First-principles data

crystal & system & functional & remark & result \\
\hline
GaAlAs$_{2}$ (P-4m2) at a substitutional Se doping level of 1.4×10²¹/cm³ (6.25% of As positions) & long-range-ordered alloy, regularly spaced neutral dopants, constrained to the pristine r2SCAN cell, no SO coupling & r2SCAN & the same calculation in HSE06 missed its lab check & computed band gap change of the undoped host at the same electron concentration in a jellium background -0.006 eV \\
ZnTe (F-43m) with Li on 3.12% of the Zn sites (5.6×10²⁰ cm⁻³) & periodic array of neutral dopants, at the undoped r2SCAN+rVV10 lattice, no spin-orbit coupling & TASK on r2SCAN geometries & the same calculation in HSE06 missed its lab check & computed bandgap shift of the undoped host with the same number of holes and a uniform compensating background 0.012 eV; increase in the optical gap ΔE$_{g}$,opt (undoped host, equal hole density in jellium) 0.293 eV; optical mass of the pristine host at the same hole density with compensating jellium 0.520 m_e; unscreened plasma energy E$_{p}$ of the host crystal with the same hole density compensated by jellium instead of dopant ions 1.21 eV \\
MgZnO2 (Pmc21) with Sb on 3.12% of the Zn sites (6.6×10²⁰ cm⁻³) & ordered alloy, periodic array of neutral dopants, at the undoped r2SCAN lattice, site symmetry m, no spin-orbit coupling & LAK on r2SCAN geometries & the same calculation in HSE06 missed its lab check; another form is close in energy, and other methods may prefer it & computed band gap change of the undoped host at the same electron concentration in a jellium background -0.004 eV; optical bandgap increase of the undoped host with as many excess electrons in a homogeneous neutralizing background 0.742 eV; Drude effective mass of the pure host with as many conduction electrons on a homogeneous positive background 0.440 m_e; unscreened plasma frequency of the undoped host with the same number of electrons in a jellium background 1.44 eV \\
AlP (F-43m) with Mg replacing 1.56% of the Al atoms (3.8×10²⁰ cm⁻³) & periodic dopants in the neutral charge state, lattice vectors of the r2SCAN-relaxed undoped host, spin-orbit effects omitted & TASK on r2SCAN geometries & the same calculation in HSE06 missed its lab check & computed bandgap shift of the undoped host with the same number of holes and a uniform compensating background 0.015 eV; optical mass of the pristine host at the same hole density with compensating jellium 0.620 m_e; unscreened plasma energy E$_{p}$ of the host crystal with the same hole density compensated by jellium instead of dopant ions 0.920 eV \\
wurtzite CdSe (P63mc) with an Al-for-Cd substitution level of 2.78%, 4.9×10²⁰ per cm³ & periodic doping, neutral charge state, lattice vectors held at pristine r2SCAN+rVV10 values, SOC off & r2SCAN & the same calculation in HSE06 missed its lab check & computed band gap change of the undoped host at the same electron concentration in a jellium background -0.014 eV; optical bandgap increase of the undoped host with as many excess electrons in a homogeneous neutralizing background 1.230 eV; Drude effective mass of the pure host with as many conduction electrons on a homogeneous positive background 0.332 m_e; unscreened plasma frequency of the undoped host with the same number of electrons in a jellium background 1.42 eV \\
CdTe (F-43m) with Cl replacing 3.12% of the Te atoms (4.5×10²⁰ cm⁻³) & periodic doping, neutral charge state, lattice vectors held at pristine r2SCAN+rVV10 values, SOC off & r2SCAN & the same calculation in HSE06 missed its lab check & computed band gap change of the undoped host at the same electron concentration in a jellium background -0.011 eV \\
MoS$_{2}$ (2H polytype, P63/mmc) containing 5.8×10²⁰ V atoms per cm³ on 3.12% of its Mo lattice sites & layered crystal in bulk form, neutral dopant superlattice, r2SCAN+rVV10 cell parameters of the undoped host, SOC excluded & TASK on r2SCAN+rVV10 geometries & the same calculation in HSE06 missed its lab check; the band edge that is followed isn't the host's outermost in this method & computed bandgap shift of the undoped host with the same number of holes and a uniform compensating background 0.005 eV \\
magnesium-doped GaAlAs$_{2}$ (P-4m2) containing 3.4×10²⁰ cm⁻³ of substitutional Mg_Al (3.12% of that sublattice) & long-range-ordered alloy, regularly spaced neutral dopants, constrained to the pristine r2SCAN cell, no SO coupling & LAK on r2SCAN geometries & the same calculation in HSE06 missed its lab check & computed bandgap shift of the undoped host with the same number of holes and a uniform compensating background 0.004 eV; increase in the optical gap ΔE$_{g}$,opt (undoped host, equal hole density in jellium) 0.156 eV; optical mass of the pristine host at the same hole density with compensating jellium 0.484 m_e; unscreened plasma energy E$_{p}$ of the host crystal with the same hole density compensated by jellium instead of dopant ions 0.988 eV \\
BP (F-43m) with Be on 6.25% of the B sites (2.7×10²¹ cm⁻³) & periodic array of neutral dopants, at the undoped r2SCAN lattice, no spin-orbit coupling & r2SCAN & the same calculation in HSE06 missed its lab check & computed bandgap shift of the undoped host with the same number of holes and a uniform compensating background 0.039 eV; optical mass of the pristine host at the same hole density with compensating jellium 0.448 m_e; unscreened plasma energy E$_{p}$ of the host crystal with the same hole density compensated by jellium instead of dopant ions 2.87 eV \\
I-doped β-Ga$_{2}$O$_{3}$ (C2/m, 5.56% of O sites substituted, 3.2×10²¹ cm⁻³) & neutral dopants in periodic images, 3 Ga neighbours, 1 tetrahedral, cell of undoped host at r2SCAN, no SOC & HSE06 on r2SCAN geometries & this method missed its lab check & computed band gap change of the undoped host at the same electron concentration in a jellium background -0.297 eV; optical bandgap increase of the undoped host with as many excess electrons in a homogeneous neutralizing background 1.768 eV; Drude effective mass of the pure host with as many conduction electrons on a homogeneous positive background 0.539 m_e; unscreened plasma frequency of the undoped host with the same number of electrons in a jellium background 2.85 eV \\
AlSb (F-43m) with Ge replacing 3.12% of the Sb atoms (5.4×10²⁰ cm⁻³) & periodic doping, neutral charge state, lattice vectors held at pristine r2SCAN+rVV10 values, SOC off & LAK on r2SCAN geometries & the same calculation in HSE06 missed its lab check & computed bandgap shift of the undoped host with the same number of holes and a uniform compensating background 0.014 eV; optical mass of the pristine host at the same hole density with compensating jellium 0.422 m_e; unscreened plasma energy E$_{p}$ of the host crystal with the same hole density compensated by jellium instead of dopant ions 1.32 eV \\
wurtzite CdSe (P63mc) with an In-for-Cd substitution level of 2.78%, 4.9×10²⁰ per cm³ & periodic doping, neutral charge state, lattice vectors held at pristine r2SCAN+rVV10 values, SOC off & TASK on r2SCAN geometries & the same calculation in HSE06 missed its lab check & computed band gap change of the undoped host at the same electron concentration in a jellium background -0.040 eV; optical bandgap increase of the undoped host with as many excess electrons in a homogeneous neutralizing background 1.070 eV; Drude effective mass of the pure host with as many conduction electrons on a homogeneous positive background 0.339 m_e; unscreened plasma frequency of the undoped host with the same number of electrons in a jellium background 1.41 eV \\